Compound & System & Method & Result \\
\hline
gas-phase ligand exchange Ru(C2H5)Cp(CO)2 + SiCl4 → RuCpCl(CO)2 + SiCl3CH2CH3 & - & ωB97X-D3(BJ) & d(Ru–Cl) of the new bond in the first product 2.37 Å; Ru–Cl Mayer bond order in the first product (new bond) 0.89; first product's Hirshfeld charge on ruthenium 0.33 e; Si–C internuclear separation for the new bond in the second-listed product 1.84 Å; Si–C Mayer bond order in the second product (new bond) 1.13; Hirshfeld charge at the Si center of the second product 0.36 e \\
gaseous RuCl2(NH2)⁻ & triplet, anion of: amidodichlororuthenium & ωB97X-D3(BJ) & distance from the ruthenium centre to a ligand chlorine atom 2.339 Å; Ru–N distance 1.888 Å; ∠Cl–Ru–Cl 170 degrees; angle between the Ru–Cl and Ru–N bonds 94 degrees \\
gaseous RuClBr & name: bromochlororuthenium & ωB97X-D3(BJ) & Ru–Cl distance 2.236 Å; Ru–Br distance 2.369 Å; angle between the Ru–Br and Ru–Cl bonds 180 degrees \\
transition structure for formation of RuHCl₃ and BH₂Cl via gas-phase ligand exchange of RuCl₄ with BH₃ & step 2 of 2 along the singlet reaction coordinate & ωB97X-D3(BJ) & interatomic distance R(Ru-Cl) for the bond cleaved during the reaction 2.98 Å; Ru–Cl Mayer BO (bond cleaved in the reaction) 0.15; interatomic distance R(B-H) for the bond cleaved during the reaction 1.38 Å; B–H Mayer BO (bond cleaved in the reaction) 0.47; Ru-H bond distance (bond that forms during the reaction) 1.67 Å; bond order (Mayer) of the Ru–H bond formed on going from reactants to products 0.45 \\
gas-phase ligand exchange Ru(acac)2(CO)2 + SiH2Cl2 → Ru(acac)Cl(CO)2 + SiH2ClOC(CH3)(CHC(CH3)(O)) & acac: acetylacetonate & ωB97X-D3(BJ) & d(Ru–Cl) of the new bond in the first product 2.31 Å; Ru–Cl Mayer bond order in the first product (new bond) 1.01; first product's Hirshfeld charge on ruthenium 0.46 e; Si–O internuclear separation for the new bond in the second-listed product 1.72 Å; Si–O Mayer bond order in the second product (new bond) 1.38; Hirshfeld charge at the Si center of the second product 0.35 e \\
gaseous RuCl2(CO)2⁻ & doublet, anion of: dicarbonyldichlororuthenium & ωB97X-D3(BJ) & distance from the ruthenium centre to a ligand chlorine atom 2.401 Å; distance from the ruthenium centre to a ligand carbon atom 1.847 Å; ∠C–Ru–C 92 degrees; smallest C–Ru–Cl valence angle 88 degrees; largest C–Ru–Cl bond angle 180 degrees; ∠Cl–Ru–Cl 91 degrees \\
gaseous RuCl4⁻ & quartet, anion of: ruthenium tetrachloride & ωB97X-D3(BJ) & distance from the ruthenium centre to a ligand chlorine atom 2.279 Å; smallest angle between two Ru–Cl bonds at the same Ru atom 90 degrees; largest ∠Cl–Ru–Cl 179 degrees \\
the product complex of the gas-phase abstraction RuCl2(CO)3 + H → RuCl(CO)3 + HCl & doublet & ωB97X-D3(BJ) & interatomic distance R(Ru-Cl) for the bond cleaved during the reaction 2.74 Å; Ru–Cl Mayer BO (bond cleaved in the reaction) 0.33; H-Cl bond distance (bond that forms during the reaction) 1.31 Å; bond order (Mayer) of the H–Cl bond formed on going from reactants to products 0.87 \\
gaseous RuCl(CO)⁺ & triplet, cation of: carbonylchlororuthenium & ωB97X-D3(BJ) & Ru–Cl distance 2.144 Å; Ru–C distance 1.878 Å; angle between the Ru–C and Ru–Cl bonds 93 degrees \\
transition structure for formation of RuHCl(CO)₃ and BH₂Cl via gas-phase ligand exchange of RuCl₂(CO)₃ with BH₃ & step 2 of 2 along the singlet reaction coordinate & ωB97X-D3(BJ) & interatomic distance R(Ru-Cl) for the bond cleaved during the reaction 2.51 Å; Ru–Cl Mayer BO (bond cleaved in the reaction) 0.38; interatomic distance R(B-H) for the bond cleaved during the reaction 2.44 Å; B–H Mayer BO (bond cleaved in the reaction) 0.05; Ru-H bond distance (bond that forms during the reaction) 1.61 Å; bond order (Mayer) of the Ru–H bond formed on going from reactants to products 0.84 \\
TS(RuCl₂(CO)₃ + H → RuCl(CO)₃ + HCl, gas-phase abstraction) & reaction path with spin multiplicity 2 & ωB97X-D3(BJ) & length of the breaking Ru–Cl bond 2.48 Å; breaking-bond Ru-Cl MBO 0.74; d(H–Cl) of the forming bond 1.80 Å; Mayer bond order of the developing hydrogen–chlorine bond 0.27 \\
gaseous RuCl2(CO)3 & name: tricarbonyldichlororuthenium & ωB97X-D3(BJ) & distance from the ruthenium centre to a ligand chlorine atom 2.312 Å; shortest center-to-ligand Ru-C distance 1.828 Å; maximum Ru–C distance (central atom to ligand) 1.927 Å; smallest angle between two Ru–C bonds at the same Ru atom 90 degrees; largest ∠C–Ru–C 97 degrees; smallest C–Ru–Cl valence angle 86 degrees \\
the gas-phase protolysis Ru(C2H5)Cp(CO)2 + HCl → Ru(C2H5)Cl(CO)2 + CpH & - & ωB97X-D3(BJ) & d(Ru–Cl) of the new bond in the first product 2.32 Å; Ru–Cl Mayer bond order in the first product (new bond) 0.84; first product's Hirshfeld charge on ruthenium 0.35 e; H–C internuclear separation for the new bond in the second-listed product 1.11 Å; H–C Mayer bond order in the second product (new bond) 0.92 \\